compound & symmetry & case & functional & electron affinity χ [eV] \\
\hline
SrRhF6 & R-3m & (11-20) surface, 7.2 Å film & hybrid DFT (HSE06) & 6.83 \\
orthorhombic ordered Cd0.4Zn0.6S0.8Se0.2 & Imm2 & (100) face, 7.9 Å thick layer & DFT (LDA) & 4.16 \\
rhombohedral PtMn3S8 & R-3m & two-dimensional (2D) nanosheet, thickness 1 layer & rVV10 & 5.83 \\
pyrite-type GeN2 & Pa-3 & (001) surface, 7.0 Å film & HISS & 3.11 \\
tetragonal Na3BrI2 & I4/mmm & (110) face, 9.4 Å thick layer & BLYP & 2.02 \\
double perovskite AuAgCs2Cl6 & I4/mmm & (100) face, 3.6 Å thick layer & DFT (PBEsol) & 4.93 \\
monoclinic ordered In0.6Ga0.4P0.4As0.6 & Cm & (010) face, 4.1 Å thick layer & r2SCAN+D3(BJ)-ATM & 3.52 \\
yttrium iodide (YI3) & - & two-dimensional (2D) nanosheet & HSEsol & 3.23 \\
orthorhombic SnCdPbTe3 & Imm2 & (010) face, 6.3 Å thick layer & BEEF-vdW & 4.16 \\
trigonal IrBaSbO6 & P312 & (11-20) face, 8.0 Å thick layer & DFT (r2SCAN) & 5.38 \\
Zr2SSe3 & Pmn21 & sheet, 2 layers & rev-vdW-DF2 & 5.44 \\
InGa3P3Sb & P3m1 & (11-20) surface, 4.0 Å film & HISS+SOC & 3.54 \\
tetragonal AuNa3O2 & P42/mnm & (100) face, 14.5 Å thick layer & DFT (r2SCAN) & 1.90 \\
monoclinic SnAuSbTe3 & P21/m & (010) face, 6.4 Å thick layer & HISS & 4.25 \\
Pt4HfS2Se8 & - & two-dimensional (2D) nanosheet & DFT (PBEsol) & 4.53 \\
tetragonal Ag2SrTe2 & I4/mmm & (100) face, 8.4 Å thick layer & HISS & 3.38 \\
rhombohedral Sr2AsI & R-3m & (11-20) face, 18.2 Å thick layer & hybrid DFT (HSE06) & 2.12 \\
rhombohedral ReBaF6 & R-3m & (11-20) face, 11.2 Å thick layer & HISS & 3.09 \\
ZnBi2O4 & C2/m & (010) surface, 3.4 Å film & BEEF-vdW & 3.77 \\
monoclinic AgBaSbSe3 & P21/m & (010) face, 4.2 Å thick layer & DFT (r2SCAN) & 2.77 \\
trigonal ordered Sr0.5Ca0.5ZnSi & P-3m1 & (11-20) face, 10.5 Å thick layer & DFT (r2SCAN) & 3.46 \\
monoclinic CaSr5O6 & C2/m & (010) face, 16.1 Å thick layer & DFT (r2SCAN) & 0.93 \\
orthorhombic AlInS2Se & Cmc21 & two-dimensional (2D) nanosheet, 2-layer & HSE12 & 4.24 \\
orthorhombic ordered In0.8Al0.2P0.4Sb0.6 & Imm2 & (010) face, 4.4 Å thick layer & hybrid DFT (HSE06) & 3.84 \\